Calculations on the (131) facet of Cs<sub>4</sub>PH<sub>2</sub>I<sub>3</sub> in #42 with r²SCAN yield a surface energy of 0.14 J/m2.